Calculations on TaGaBi2O7 (Imma) with r2SCAN meta-GGA yield an electrons per atom (filled shells, Bi 6s) of 1.8, a band centre from the valence band top (filled shells, Bi 6s) of -8.45 eV, an electrons per atom (filled shells, Bi 6p) of 1.2, a band centre from the valence band top (filled shells, Bi 6p) of -4.18 eV, an electrons per atom (filled shells, Ga 4s) of 0.5 and a band centre from the valence band top (filled shells, Ga 4s) of -5.67 eV.

Calculations on Tl6RuF12 (P-1) with r2SCAN meta-GGA yield an electrons per atom (filled shells, F 2p) of 5.6 and a band centre from the valence band top (filled shells, F 2p) of -4.12 eV.

With r2SCAN meta-GGA, we obtain for V4CNS2 (P-3m1) an electrons per atom (filled shells, S 3p) of 4.6 and a band centre from the Fermi level (filled shells, S 3p) of -5.13 eV.

With r2SCAN meta-GGA, we obtain for RuHfCa2O6 (P21/c) an electrons per atom (filled shells, Hf 5d) of 1.8, a band centre from the Fermi level (filled shells, Hf 5d) of -5.05 eV, an electrons per atom (filled shells, Ru 4d) of 5.8, a band centre from the Fermi level (filled shells, Ru 4d) of -4.07 eV, an electrons per atom (filled shells, O 2p) of 5.1 and a band centre from the Fermi level (filled shells, O 2p) of -4.18 eV.

Calculations on GaAu5Eu (I-4m2) with r2SCAN meta-GGA yield an electrons per atom (filled shells, Ga 4s) of 1.4, a band centre from the Fermi level (filled shells, Ga 4s) of -6.63 eV, an electrons per atom (filled shells, Ga 4p) of 2.3 and a band centre from the Fermi level (filled shells, Ga 4p) of -4.05 eV.

With r2SCAN+rVV10, we obtain for C16H36N4NiO4P2S4 (P-1) an electrons per atom (filled shells, S 3p) of 4.5 and a band centre from the valence band top (filled shells, S 3p) of -2.85 eV.

With r2SCAN meta-GGA, we obtain for KRbCO3 (C2/c) an electrons per atom (filled shells, O 2p) of 4.9 and a band centre from the valence band top (filled shells, O 2p) of -2.81 eV.

Calculations on BiPt2Te (P-6m2) with r2SCAN meta-GGA yield an electrons per atom (filled shells, Te 5s) of 1.9, a band centre from the Fermi level (filled shells, Te 5s) of -12.05 eV, an electrons per atom (filled shells, Te 5p) of 4.1 and a band centre from the Fermi level (filled shells, Te 5p) of -4.21 eV.